{"formula": "AgHf₂Mg", "sg": "P4mm", "xc": "r²SCAN", "average Bader volume of Mg [Å^3]": 7.5, "average Bader volume of Hf [Å^3]": 23.1, "average Bader volume of Ag [Å^3]": 27.3}
{"formula": "tetragonal LaOF", "sg": "P4/nmm", "xc": "r²SCAN", "average Bader volume of La [Å^3]": 18.6, "average Bader volume of O [Å^3]": 14.9, "average Bader volume of F [Å^3]": 14.9}
{"formula": "ordered Cd₀.₅Zn₀.₅O", "sg": "I4̄2d", "xc": "r²SCAN", "average Bader volume of Cd [Å^3]": 16.8, "average Bader volume of Zn [Å^3]": 10.8, "average Bader volume of O [Å^3]": 13.8}
{"formula": "Al₂FeLi₃O₆", "sg": "C2/m", "xc": "r²SCAN+U", "average Bader volume of Li [Å^3]": 2.9, "average Bader volume of Fe [Å^3]": 7.2, "average Bader volume of Al [Å^3]": 3.1, "average Bader volume of O [Å^3]": 13.1}
{"formula": "Br₆GaPaRb", "sg": "P3̄1c", "xc": "r²SCAN+rVV10", "average Bader volume of Rb [Å^3]": 29.5, "average Bader volume of Ga [Å^3]": 23.9, "average Bader volume of Pa [Å^3]": 20.9, "average Bader volume of Br [Å^3]": 43.5}
{"formula": "MnP-type NiSi", "sg": "Pnma", "xc": "r²SCAN", "average Bader volume of Ni [Å^3]": 12.0, "average Bader volume of Si [Å^3]": 11.8}
{"formula": "Co₃O₁₄P₄Pb", "sg": "P2₁/c", "xc": "r²SCAN+U", "average Bader volume of Pb [Å^3]": 21.3, "average Bader volume of Co [Å^3]": 9.4, "average Bader volume of P [Å^3]": 2.8, "average Bader volume of O [Å^3]": 14.1}
{"formula": "Ga₂Pd₇Zr", "sg": "I4/mmm", "xc": "r²SCAN", "average Bader volume of Zr [Å^3]": 12.5, "average Bader volume of Pd [Å^3]": 18.0, "average Bader volume of Ga [Å^3]": 11.7}
{"formula": "Au₈In₂Sb", "sg": "C2/m", "xc": "r²SCAN", "average Bader volume of Au [Å^3]": 20.9, "average Bader volume of In [Å^3]": 16.9, "average Bader volume of Sb [Å^3]": 21.3}
{"formula": "Ca4Pt", "sg": "Cmce", "xc": "r²SCAN+rVV10", "average Bader volume of Ca [Å^3]": 29.4, "average Bader volume of Pt [Å^3]": 63.2}
{"formula": "Cr₃GeRh₄", "sg": "I4/mmm", "xc": "r²SCAN", "average Bader volume of Cr [Å^3]": 10.2, "average Bader volume of Rh [Å^3]": 16.4, "average Bader volume of Ge [Å^3]": 12.9}
{"formula": "Cl₆CrIn₂Zn", "sg": "Cm", "xc": "r²SCAN+U+rVV10", "average Bader volume of Zn [Å^3]": 12.5, "average Bader volume of In [Å^3]": 31.8, "average Bader volume of Cr [Å^3]": 11.6, "average Bader volume of Cl [Å^3]": 29.1}
{"formula": "CdSr", "sg": "Pm3̄m", "xc": "r²SCAN", "average Bader volume of Sr [Å^3]": 22.7, "average Bader volume of Cd [Å^3]": 43.3}
{"formula": "AlGe₂Sc", "sg": "I4/mmm", "xc": "r²SCAN", "average Bader volume of Sc [Å^3]": 11.3, "average Bader volume of Al [Å^3]": 11.7, "average Bader volume of Ge [Å^3]": 23.9}
{"formula": "Ag₂F₆Sr", "sg": "Cmcm", "xc": "r²SCAN", "average Bader volume of Ag [Å^3]": 16.0, "average Bader volume of Sr [Å^3]": 17.0, "average Bader volume of F [Å^3]": 14.6}
{"formula": "BaCuSrTe₃", "sg": "Cmcm", "xc": "r²SCAN+rVV10", "average Bader volume of Ba [Å^3]": 28.6, "average Bader volume of Sr [Å^3]": 19.9, "average Bader volume of Cu [Å^3]": 16.8, "average Bader volume of Te [Å^3]": 44.7}
{"formula": "RhSi₃Zr", "sg": "Cmmm", "xc": "r²SCAN", "average Bader volume of Zr [Å^3]": 14.6, "average Bader volume of Rh [Å^3]": 21.5, "average Bader volume of Si [Å^3]": 15.1}
{"formula": "Hf₃Ru₄Sc", "sg": "Pmmm", "xc": "r²SCAN", "average Bader volume of Sc [Å^3]": 9.9, "average Bader volume of Hf [Å^3]": 12.9, "average Bader volume of Ru [Å^3]": 21.3}
{"formula": "C9H13N3O", "sg": "P-1", "xc": "r²SCAN+rVV10", "average Bader volume of C [Å^3]": 9.7, "average Bader volume of H [Å^3]": 5.5, "average Bader volume of O [Å^3]": 16.5, "average Bader volume of N [Å^3]": 13.0}
{"formula": "AuBiYb", "sg": "P6₃mc", "xc": "r²SCAN+rVV10", "average Bader volume of Yb [Å^3]": 17.6, "average Bader volume of Au [Å^3]": 27.7, "average Bader volume of Bi [Å^3]": 30.6}
{"formula": "CdCl₆NiRb₂", "sg": "R3̄m", "xc": "r²SCAN+U+rVV10", "average Bader volume of Rb [Å^3]": 28.1, "average Bader volume of Cd [Å^3]": 15.0, "average Bader volume of Ni [Å^3]": 10.1, "average Bader volume of Cl [Å^3]": 29.3}
{"formula": "Cl₁₀FeGd₆", "sg": "P1̄", "xc": "r²SCAN+rVV10", "average Bader volume of Gd [Å^3]": 18.5, "average Bader volume of Fe [Å^3]": 26.5, "average Bader volume of Cl [Å^3]": 32.2}
{"formula": "antiperovskite CTi₃Tl", "xc": "r²SCAN", "average Bader volume of Ti [Å^3]": 11.0, "average Bader volume of Tl [Å^3]": 29.3, "average Bader volume of C [Å^3]": 14.2}
{"formula": "TiPd2Au", "sg": "Pmmn", "xc": "r²SCAN", "average Bader volume of Ti [Å^3]": 9.7, "average Bader volume of Pd [Å^3]": 16.6, "average Bader volume of Au [Å^3]": 18.8}
{"formula": "As₄BrFrO₆", "sg": "P6/mmm", "xc": "r²SCAN+rVV10", "average Bader volume of Fr [Å^3]": 39.8, "average Bader volume of As [Å^3]": 15.7, "average Bader volume of O [Å^3]": 15.4, "average Bader volume of Br [Å^3]": 36.2}
{"formula": "AtRhTe", "sg": "C2/m", "xc": "r²SCAN+rVV10", "average Bader volume of Rh [Å^3]": 18.3, "average Bader volume of Te [Å^3]": 31.5, "average Bader volume of At [Å^3]": 37.4}
{"formula": "BaO₁₈V₁₃", "sg": "P1", "xc": "r²SCAN+U", "average Bader volume of Ba [Å^3]": 23.9, "average Bader volume of V [Å^3]": 8.3, "average Bader volume of O [Å^3]": 11.9}
{"formula": "Ta₄Ti₄W₃", "sg": "C2/m", "xc": "r²SCAN", "average Bader volume of Ti [Å^3]": 11.5, "average Bader volume of Ta [Å^3]": 18.9, "average Bader volume of W [Å^3]": 21.7}
{"formula": "Ca2ZnIn", "sg": "P4/mmm", "xc": "r²SCAN", "average Bader volume of Ca [Å^3]": 15.6, "average Bader volume of Zn [Å^3]": 33.5, "average Bader volume of In [Å^3]": 41.6}
{"formula": "Cs2Cd2Te2Se", "sg": "C2/m", "xc": "r²SCAN+rVV10", "average Bader volume of Cs [Å^3]": 40.5, "average Bader volume of Cd [Å^3]": 23.1, "average Bader volume of Te [Å^3]": 49.9, "average Bader volume of Se [Å^3]": 38.4}
{"formula": "Th2Ni2Te", "sg": "C2/m", "xc": "r²SCAN", "average Bader volume of Th [Å^3]": 24.4, "average Bader volume of Ni [Å^3]": 17.4, "average Bader volume of Te [Å^3]": 38.7}
{"formula": "In₄MgPd₁₅", "sg": "P4/mmm", "xc": "r²SCAN", "average Bader volume of Mg [Å^3]": 5.4, "average Bader volume of Pd [Å^3]": 16.9, "average Bader volume of In [Å^3]": 14.5}